Within optB88-vdW, MoSi2-type Ti2Pd (space group I4/mmm) is found to have an enthalpy of formation of -0.48 eV per atom.
Within r²SCAN, ordered Ta$_{1.5}$Nb$_{0.5}$S$_5$ (space group P4mm) is found to have a DOS within ~0.4 eV of E$_F$ of 0.412 states/eV per atom.